Simulation summary

[HSE06 on r2SCAN+rVV10 geometries] Hf0.25Zr0.75O2 (polar orthorhombic Pca2₁) doped with Sc on 6.25% of the cation sublattice and charge-balanced by vacancies on 1.56% of O sites, σ = 0, Zr23Hf7Sc2O63 SQS (one configuration), homogeneous P reversal through Pbcm, O anions traversing the metal planes: calculated Eg (at the transition state) = 4.89 eV